| Formula | Symmetry | Method | Result |
|---|---|---|---|
| Sm2BaS4 | Pnma | r²SCAN+rVV10 | mh* along a 0.57 m_e; hole effective mass along the c axis 1.7 m_e; hole mass along the b-axis 2.4 m_e |
| Mn6O5F7 | Amm2 | r²SCAN+U | Mn 3d partial density of states at the Fermi level per eV per Mn atom 0.21; O 2p partial density of states at the Fermi level per eV per O atom 0.093; F 2p partial density of states at the Fermi level per eV per F atom 0.025 |
| Rb6HCl2F3 | C2/m | r²SCAN+rVV10 | formation energy -2.23 eV atom⁻¹ |
| FeNiCl5 | C2/c | r²SCAN+U+rVV10 | me* (2° from [001]) 2.7 m_e; me*[010] 4.3 m_e; electron eff. mass (2° off the (100) normal) 5.4 m_e |